DFT results

## threefold-coordinated Si atom bonded to two Si and one O, close to the Al2O3/Si(001) interface, 0.6 Å into the Si from interface 2, the lower (001) face of Si against Al2O3, total charge 0, reaction: Si-H + H′2 → Si-H′ + HH′
RPBE results
remark: one path at one site in one model; the same calculation in HSE06 missed its lab check
energy of the initial state relative to the neutral passivated site alone and H2 in the gas: 0.58 eV
energy of the transition state relative to the neutral passivated site alone and H2 in the gas: 2.38 eV
energy of the final state relative to the neutral passivated site alone and H2 in the gas: 0.54 eV